First-principles data

- BaCuO2 [Cmmm], +1.6% uniaxial strain along [010]: r²SCAN+rVV10 volume 15 Å³/atom
- tetragonal Zr2RuGe2 [P4/mbm]: HSE12 volume 17 Å³/atom
- trigonal Ga4Al4Te3SeS4 [P3m1], -3% [11-20] uniaxial strain: rev-vdW-DF2 volume 25 Å³/atom
- triclinic HfTi7O16 [P1], -1% [001] uniaxial strain: DFT (PBEsol) volume 11 Å³/atom